Calculated properties

formula & space group & system & observed & method & remark & result \\
\hline
rhombohedral NiCu$_4$ & R-3m, No. 166 & uniaxial strain ε = -2.4% along [0001] & - & DFT (PBEsol) & - & density of states N(E) averaged over approximately E$_F$ ± 0.2 eV 0.476 states/eV per atom; energy difference ΔE with respect to the unstrained lattice 6.465 meV per atom \\
orthorhombic AlGaNAs & Pmm2, No. 25 & - & - & DFT (PBEsol) & - & density of states N(E) averaged over approximately E$_F$ ± 0.2 eV 0.168 states/eV per atom; ⟨v$_F$⟩ 4.764 10⁵ m/s \\
monoclinic Co$_4$Cu & Cm, No. 8 & - & - & DFT (PBEsol) & - & density of states N(E) averaged over approximately E$_F$ ± 0.2 eV 0.997 states/eV per atom; degree of spin polarisation around E$_F$ -66.44 %; highest spin magnetic moment among all atomic sites 1.566 Bohr magnetons \\
monoclinic PtPd$_2$IrSi$_4$ & Pm, No. 6 & - & - & DFT (LDA) & - & density of states N(E) averaged over approximately E$_F$ ± 0.2 eV 0.227 states/eV per atom \\
δ2-molybdenum mononitride & - & biaxially strained by +2.25% in the (11-20) plane, cell otherwise fixed & - & WC & - & density of states N(E) averaged over approximately E$_F$ ± 0.2 eV 0.519 states/eV per atom; ⟨v$_F$⟩ 6.447 10⁵ m/s; energy difference ΔE with respect to the unstrained lattice 29.07 meV per atom; direction-averaged in-plane stress σ$_{ip}$ (positive for tension) 19.30 GPa \\
hexagonal Hf$_2$P & P-62m, No. 189 & biaxially strained by +3% in the (0001) plane, cell otherwise fixed & - & DFT (LDA) & - & density of states N(E) averaged over approximately E$_F$ ± 0.2 eV 0.868 states/eV per atom \\
La2FeTiO6 & Fm-3m & - & - & DFT (PBE) & - & density of states N(E) averaged over approximately E$_F$ ± 0.2 eV 0.622 states/eV per atom; degree of spin polarisation around E$_F$ -26.57 %; highest spin magnetic moment among all atomic sites 2.124 Bohr magnetons \\
orthorhombic Ru$_3$Pt & Imm2, No. 44 & biaxially strained by +2.25% in the (001) plane, cell otherwise fixed & - & DFT (r2SCAN) & - & density of states N(E) averaged over approximately E$_F$ ± 0.2 eV 1.143 states/eV per atom; ⟨v$_F$⟩ 3.761 10⁵ m/s; energy difference ΔE with respect to the unstrained lattice 31.35 meV per atom; direction-averaged in-plane stress σ$_{ip}$ (positive for tension) 15.15 GPa \\
fcc titanium & - & - & Ti (α hcp, P63/mmc): shear modulus 43 GPa; Ti (α, hcp, P63/mmc): Young's modulus 116 GPa (annealed) & SCAN & - & density of states N(E) averaged over approximately E$_F$ ± 0.2 eV 1.583 states/eV per atom; ⟨v$_F$⟩ 3.513 10⁵ m/s; arithmetic mean of the Voigt and Reuss shear moduli 42.58 GPa; Hill-averaged Young's modulus 114.6 GPa; elastic stiffness coefficient c$_{11}$ 149.3 GPa; elastic stiffness coefficient c$_{12}$ 111.0 GPa \\
WMoN2 & P63/mmc & +3% uniaxial strain along [1-100], other dimensions held & - & DFT (PBE) & - & density of states N(E) averaged over approximately E$_F$ ± 0.2 eV 0.373 states/eV per atom \\
TiCo2Al2 & I4/mmm & +2% biaxial strain in the (001) plane, other dimensions held & - & DFT (PBE) & - & density of states N(E) averaged over approximately E$_F$ ± 0.2 eV 0.938 states/eV per atom; degree of spin polarisation around E$_F$ -23.80 %; highest spin magnetic moment among all atomic sites 1.380 Bohr magnetons; energy difference ΔE with respect to the unstrained lattice 8.858 meV per atom; direction-averaged in-plane stress σ$_{ip}$ (positive for tension) 5.252 GPa \\
Sn4C3Ge & P3m1 & +1.5% biaxial strain in the (11-20) plane, other dimensions held & - & PW91 & - & density of states N(E) averaged over approximately E$_F$ ± 0.2 eV 0.256 states/eV per atom; energy difference ΔE with respect to the unstrained lattice 5.216 meV per atom; direction-averaged in-plane stress σ$_{ip}$ (positive for tension) 2.835 GPa \\
Pt6TiSi2 & P-6 & - & - & DFT (r2SCAN) & - & density of states N(E) averaged over approximately E$_F$ ± 0.2 eV 0.208 states/eV per atom \\
L12 Ni3Fe & Pm-3m & - & ordered moment 2.97 μB (Cu3Au type, for Fe, ordered, neutron diffraction) & DFT (PBEsol) & - & density of states N(E) averaged over approximately E$_F$ ± 0.2 eV 0.746 states/eV per atom; degree of spin polarisation around E$_F$ -59.04 %; highest spin magnetic moment among all atomic sites 2.862 Bohr magnetons \\
rhombohedral Zr$_3$Mo$_3$Bi$_2$ & R32, No. 155 & - & - & r²SCAN+SOC & - & density of states N(E) averaged over approximately E$_F$ ± 0.2 eV 0.512 states/eV per atom \\
tetragonal bismuth antimonide (BiSb) & P4/mmm, No. 123 & initial symmetry P4/mmm & - & PBEsol+D3(BJ) & - & density of states N(E) averaged over approximately E$_F$ ± 0.2 eV 0.575 states/eV per atom \\
rhombohedral HfZrCN & R3m, No. 160 & - & - & PW91 & - & density of states N(E) averaged over approximately E$_F$ ± 0.2 eV 0.251 states/eV per atom \\
HfZr2CN2 & P3m1 & - & - & DFT (PBEsol) & - & density of states N(E) averaged over approximately E$_F$ ± 0.2 eV 0.283 states/eV per atom \\
ScRuBi$_{2}$O$_{6}$ & R3 & keeping the Bi$_{2}$RuFeO$_{6}$ lattice & - & DFT (PBEsol) & - & density of states N(E) averaged over approximately E$_F$ ± 0.2 eV 0.400 states/eV per atom; degree of spin polarisation around E$_F$ -83.00 %; highest spin magnetic moment among all atomic sites 0.724 Bohr magnetons \\
tetragonal TiInP$_2$ & P4/mmm, No. 123 & - & - & rVV10 & - & density of states N(E) averaged over approximately E$_F$ ± 0.2 eV 0.584 states/eV per atom; ⟨v$_F$⟩ 4.664 10⁵ m/s; arithmetic mean of the Voigt and Reuss shear moduli 48.52 GPa; Hill-averaged Young's modulus 123.6 GPa; elastic stiffness coefficient c$_{11}$ 183.8 GPa; elastic stiffness coefficient c$_{12}$ 70.15 GPa \\
In2NSb & P-4m2 & - & - & DFT (LDA) & - & density of states N(E) averaged over approximately E$_F$ ± 0.2 eV 0.422 states/eV per atom; ⟨v$_F$⟩ 4.563 10⁵ m/s; elastic stiffness coefficient c$_{11}$ 50.23 GPa; elastic stiffness coefficient c$_{12}$ 102.5 GPa; elastic stiffness coefficient c$_{13}$ 69.24 GPa; elastic stiffness coefficient c$_{33}$ 84.86 GPa \\
orthorhombic BeGeCTe & I2$_1$2$_1$2$_1$, No. 24 & uniaxial strain ε = -2.4% along [100] & - & PBEsol+D3(BJ) & - & density of states N(E) averaged over approximately E$_F$ ± 0.2 eV 0.147 states/eV per atom \\
L12 Pt$_3$Al & - & under biaxial strain of -0.8% in the (001) plane & - & AM05 & - & density of states N(E) averaged over approximately E$_F$ ± 0.2 eV 0.678 states/eV per atom; ⟨v$_F$⟩ 3.854 10⁵ m/s \\
V3Sb2Se3 & P-62m & +2.4% uniaxial strain along [0001] & - & DFT (LDA) & - & density of states N(E) averaged over approximately E$_F$ ± 0.2 eV 0.823 states/eV per atom; degree of spin polarisation around E$_F$ 56.57 %; highest spin magnetic moment among all atomic sites 1.431 Bohr magnetons \\
trigonal TaSn$_2$S$_3$Se$_3$ & P3m1, No. 156 & at 0.5 GPa & - & optB88-vdW & - & density of states N(E) averaged over approximately E$_F$ ± 0.2 eV 0.284 states/eV per atom \\
R8 germanium & - & under biaxial strain of +1% in the (0001) plane & - & GFN1-xTB (tight binding) & - & density of states N(E) averaged over approximately E$_F$ ± 0.2 eV 0.092 states/eV per atom; energy difference ΔE with respect to the unstrained lattice 1.736 meV per atom; direction-averaged in-plane stress σ$_{ip}$ (positive for tension) 1.197 GPa \\
trigonal MnSnNBi & P3m1, No. 156 & - & - & DFT (PBE) & not the ground state & density of states N(E) averaged over approximately E$_F$ ± 0.2 eV 0.539 states/eV per atom; ⟨v$_F$⟩ 3.604 10⁵ m/s; degree of spin polarisation around E$_F$ -1.28 %; highest spin magnetic moment among all atomic sites 3.555 Bohr magnetons \\
cubic Li$_2$AgIn & F-43m, No. 216 & - & - & vdW-DF-cx & - & density of states N(E) averaged over approximately E$_F$ ± 0.2 eV 0.324 states/eV per atom; ⟨v$_F$⟩ 10.29 10⁵ m/s \\
cubic ZrIr$_4$Zn & F-43m, No. 216 & at 3 GPa & - & DFT (LDA) & - & density of states N(E) averaged over approximately E$_F$ ± 0.2 eV 0.782 states/eV per atom \\
orthorhombic BaSrNiO$_3$ & Imm2, No. 44 & at 3 GPa & - & DFT (PBE) & doubtful & density of states N(E) averaged over approximately E$_F$ ± 0.2 eV 0.365 states/eV per atom \\
1T-niobium diselenide & - & - & - & r²SCAN+rVV10 & - & density of states N(E) averaged over approximately E$_F$ ± 0.2 eV 0.594 states/eV per atom; ⟨v$_F$⟩ 4.587 10⁵ m/s \\
cubic LiPdGa$_2$ & Fm-3m, No. 225 & - & - & DFT (r2SCAN) & - & density of states N(E) averaged over approximately E$_F$ ± 0.2 eV 0.206 states/eV per atom; ⟨v$_F$⟩ 11.41 10⁵ m/s \\